First-principles data

When a neutral Cl interstitial in Na2H4AlO4Cl (P4/nmm) (48-atom cell) is calculated with DFT-PBEsol, the total magnetization of the cell is 1 μ_B and the largest single-site spin moment (m_max) is 0.320 μ_B. We ran DFT-HSE06 on substitutional Ge on the P site (site 2 of 5) in InAl₅P₅Sb (Cm) (substitution level 1/15) (remark: doubtful) and found that its total magnetization of the cell is 0.000 μ_B and its largest single-site spin moment (m_max) is 0.000 μ_B.